crystal & symmetry & case & functional & remark & result \\
\hline
SnPtS4 & P-4m2 & - & r2SCAN meta-GGA & - & mean electron effective mass 0.59 electron masses \\
intermetallic Sc$_2$NiGa & P4/mmm, #123 & - & DFT (PBEsol) & - & formation energy -0.58 eV per atom \\
manganese iridium oxide (MnIrO$_4$) & P2/m, #10 & +2% equibiaxial strain in (100), other strain components zero & r2SCAN+rVV10 & doubtful & density of states within about 0.2 eV of the Fermi level 0.315 states/eV per atom; spin polarisation near the Fermi level 84.10 %; largest spin moment on one atom 2.916 μB; energy relative to the unstrained cell 10.89 meV/atom; mean in-plane stress, positive in tension 7.492 GPa \\
AgMnZnAsTe$_4$ & I$\bar{4}$, #82 & - & GW (G0W0 from HSE06) & - & theoretical band gap 1.42 eV \\